NiS2Se4V2 in #12 by r2SCAN+rVV10 => avg. Bader vol. (Ni) 12.1 Å^3, avg. Bader vol. (V) 9.0 Å^3, avg. Bader vol. (Se) 23.8 Å^3, avg. Bader vol. (S) 21.7 Å^3
AlF6Li2Na in #146 by DFT (r2SCAN) => avg. Bader vol. (Na) 7.6 Å^3, avg. Bader vol. (Li) 3.0 Å^3, avg. Bader vol. (Al) 3.0 Å^3, avg. Bader vol. (F) 14.3 Å^3
CuRbScSe3 in #11 by r2SCAN+rVV10 => avg. Bader vol. (Rb) 27.3 Å^3, avg. Bader vol. (Cu) 13.2 Å^3, avg. Bader vol. (Sc) 10.6 Å^3, avg. Bader vol. (Se) 33.6 Å^3
BaBeBr4 in #52 by r2SCAN+rVV10 => avg. Bader vol. (Ba) 27.2 Å^3, avg. Bader vol. (Be) 2.1 Å^3, avg. Bader vol. (Br) 38.0 Å^3